First-principles data

With r²SCAN+U, we obtain for CoKP3O9 (P-6c2, hexagonal) an average Bader volume per K atom of 20.1 Å³, an average Bader volume per Co atom of 9.2 Å³, an average Bader volume per P atom of 2.9 Å³ and an average Bader volume per O atom of 16.2 Å³.
With r²SCAN, we obtain for AlFeCa2AsO3 (P4/nmm, tetragonal) an average Bader volume per Ca atom of 11.8 Å³, an average Bader volume per Fe atom of 12.4 Å³, an average Bader volume per Al atom of 3.4 Å³, an average Bader volume per As atom of 25.4 Å³ and an average Bader volume per O atom of 14.0 Å³.